Simulation summary

VS2, two-dimensional (2D) nanosheet, on the lattice of TaS2
functional: WC
work function: 5.7 eV

LiC12, two-dimensional (2D) nanosheet
functional: optB88-vdW
work function: 3.6 eV

C, two-dimensional (2D) nanosheet
functional: WC
remark: doubtful
work function: 4.3 eV

HfSnSe4, two-dimensional (2D) nanosheet, +0.5% biaxial strain in its plane
functional: DFT (PBE)
work function: 5.8 eV

IrRuCl6, sheet, +1% uniaxial strain along a shortest lattice vector
functional: DFT (PBEsol)
work function: 5.8 eV

Hf2Te3S3, sheet
functional: DFT-LDA
remark: doubtful
work function: 4.9 eV

CrBi2S2Te2, two-dimensional (2D) nanosheet
functional: PW91
remark: doubtful
work function: 4.2 eV

Ga2Se2Te, two-dimensional (2D) nanosheet
functional: DFT (PBE)
remark: doubtful
work function: 5.3 eV

PtSe, sheet
functional: DFT (PBEsol)
work function: 5.0 eV

WSe2, two-dimensional (2D) nanosheet, +3% uniaxial strain in its plane, at right angles to a shortest lattice vector
functional: DFT-LDA
work function: 5.1 eV

ZrSnSe4, sheet, on the lattice of TiSnSe4
functional: r2SCAN meta-GGA
work function: 5.8 eV

CrNbSe4, two-dimensional (2D) nanosheet
functional: revPBE
remark: doubtful
work function: 5.4 eV

WSeTe, two-dimensional (2D) nanosheet, +3% uniaxial strain along a shortest lattice vector
functional: r2SCAN meta-GGA
work function: 4.9 eV

VW2S5Se, two-dimensional (2D) nanosheet
functional: DFT (PBE)
remark: doubtful
work function: 5.5 eV

FeI2, two-dimensional (2D) nanosheet, +2% uniaxial strain along a shortest lattice vector
functional: DFT (PBEsol)
work function: 4.9 eV

GeSSe, two-dimensional (2D) nanosheet
functional: WC
remark: doubtful
work function: 5.7 eV

RhO2, two-dimensional (2D) nanosheet
functional: DFT (PBE)
work function: 7.0 eV

WS2, sheet
functional: HSE06 hybrid DFT
remark: doubtful: this k-mesh is coarse for a metal
work function: 4.8 eV

Ag2Ga2SeSTe2, sheet
functional: DFT (PBE)
remark: doubtful
work function: 4.9 eV

MoReS4, sheet
functional: DFT (PBE)
work function: 4.5 eV

MnCoSSe, two-dimensional (2D) nanosheet
functional: DFT-LDA
remark: doubtful
work function: 4.4 eV

MnFeBr4, two-dimensional (2D) nanosheet, +4% uniaxial strain in its plane, at right angles to a shortest lattice vector
functional: RPBE
work function: 4.9 eV

Zr2WTiSe8, sheet
functional: HSE06 hybrid DFT
remark: doubtful: this k-mesh is coarse for a metal
work function: 5.2 eV

TiZrSe2Te2, two-dimensional (2D) nanosheet, on the lattice of HfZrSe2Te2
functional: DFT (PBE)
remark: doubtful
work function: 4.9 eV